Simulation summary

* aluminium nitride (AlN) (No. 186), WZ, (10-10)[0001] shear loading, other σij = 0: PBEsol (remark: the same calculation in r2SCAN missed its lab check; in r2SCAN an instability sets in before the peak) ideal shear strength τ_max (first peak of true stress vs. strain) 25.8 GPa
* elemental silicon (Si) (No. 227), ordered alloy formed by replacing 1 out of every 8 Si atoms with B, neutral Si7B supercell, space group P-43m, (111)[11-2] shear, all other stress components relaxed: r²SCAN (remark: not checked against measurements; earlier instabilities weren't tested) ideal shear strength τ_max (first peak of true stress vs. strain) 10.1 GPa, engineering shear strain γ at the ideal shear strength 35 %, change in ideal shear strength relative to the pure host 6.3 %